DFT results

Crystal	System	Theory	Remark	Result
clean (010) face of orthorhombic NiSi (Pnma, shortest axis b)	Cl atom (bonded to Mo) of intact adsorbed MoCl5, coverage 0.89 per nm²	r2SCAN on r2SCAN+rVV10 geometries	the thin slab distorts; the surface is metastable, as it has a lower form; partly dissociated, with a bond stretched by over 18%; at best metastable, as a reacted form is lower; a charge-transfer final state, so the main line may lie higher	final-state partial charge on Cl from Bader analysis, including the charge of the core hole 0.02 e; Bader electrons gained by the adsorbate upon core-hole creation (overestimates the charge transfer) 0.86
uncovered (0001) face of ruthenium	Cl atom (in CH3Cl2Si; bonded to Si, and to Ru of the surface; one of 2 alike) of reacted SiMeCl3 (split into CH3Cl2Si (on Ru) and Cl (on Ru)), coverage 0.99 per nm²	r2SCAN on r2SCAN+rVV10 geometries	other products may be lower	ground-state partial charge on Cl from Bader analysis -0.68 e; final-state partial charge on Cl from Bader analysis, including the charge of the core hole -0.09 e; Bader electrons gained by the adsorbate upon core-hole creation (overestimates the charge transfer) 0.65; spread of the Cl 2p3/2 initial-state shifts across like atoms (highest minus lowest) 0.06 eV
bare non-crystalline Al2O3	Cl atom (in Cl3Ti; bonded to Ti; Cl-Ti 2.17 Å) of reacted TiCl4 (split into Cl3Ti (on Al and O) and Cl (on Al)), coverage 0.90 per nm²	r2SCAN on r2SCAN+rVV10 geometries	one small patch, and a learned potential made the glass; other products may be lower	ground-state partial charge on Cl from Bader analysis -0.48 e; final-state partial charge on Cl from Bader analysis, including the charge of the core hole 0.14 e; Bader electrons gained by the adsorbate upon core-hole creation (overestimates the charge transfer) 0.24
H–Si(111) (one Si–H bond per top-layer atom)	Cl atom (in ClF, which has no bond to the surface; bonded to F) of reacted ClF3 (split into ClF (with no bond to the surface) and 2 × F (on Si)), coverage 0.87 per nm²	r2SCAN on r2SCAN+rVV10 geometries	other products may be lower; less sure, as electrons probably drifted into a level that the hole pulls down; a charge-transfer final state, so the main line may lie higher	final-state partial charge on Cl from Bader analysis, including the charge of the core hole 0.52 e; Bader electrons gained by the adsorbate upon core-hole creation (overestimates the charge transfer) 0.76